WMnCo [Imma, no. 74] was studied in DFT-r2SCAN, where its enthalpy of formation equals 0.06 eV per atom. Within DFT-r2SCAN, Ca<sub>3</sub>AlSn<sub>2</sub> [Pnma, no. 62] is found to have an enthalpy of formation of -0.61 eV per atom. Within r2SCAN+U, CaZnFe(AsO4)2(O2) [P-1] is found to have an enthalpy of formation of -1.65 eV per atom. TiVW<sub>2</sub> [Immm, no. 71] was studied in DFT-r2SCAN, where its enthalpy of formation equals -0.03 eV per atom. Within DFT-r2SCAN, Sc<sub>3</sub>Rh<sub>4</sub>P<sub>4</sub> [Immm, no. 71] is found to have an enthalpy of formation of -1.28 eV per atom. Ta3SiC [Cmcm] was studied in DFT-r2SCAN, where its enthalpy of formation equals -0.68 eV per atom. Within r2SCAN+rVV10, NaGeBr<sub>3</sub> [R3c, no. 161] is found to have an enthalpy of formation of -1.04 eV per atom. La3In [I4/mmm] was studied in DFT-r2SCAN, where its enthalpy of formation equals -0.37 eV per atom. Within DFT-r2SCAN, Eu3N2Cl [P63/mmc] is found to have an enthalpy of formation of -1.61 eV per atom. Er<sub>3</sub>CoSi<sub>3</sub> [C2/m, no. 12] was studied in DFT-r2SCAN, where its enthalpy of formation equals -0.83 eV per atom. Pd<sub>2</sub>NiGa [Fm-3m, no. 225] was studied in DFT-r2SCAN, where its enthalpy of formation equals -0.38 eV per atom. ZnPuF<sub>6</sub>·3H<sub>2</sub>O [C2/c, no. 15] was studied in DFT-r2SCAN, where its enthalpy of formation equals -2.17 eV per atom.